Calculated properties

Crystal & System & Functional & Remark & Electronic energy of the third intermediate relative to the separated reactants (adduct) [kJ/mol] & Electronic energy of the fourth transition state relative to the separated reactants (Si-N breaks) [kJ/mol] & Electronic energy of the product complex relative to the separated reactants [kJ/mol] \\
\hline
aqueous cleavage of the Si-N bond of SiCl(OH)2-NHSiH3 (a cluster model of nitride with leftover Cl) by HO2⁻ (keeping its O-O bond) & with 3 extra explicit water molecules and 1 M etchant, via an associative route & ωB97M-V/SMD//B3LYP-D4 & this method missed its lab check & -63.2 & -54.6 & -94.0 \\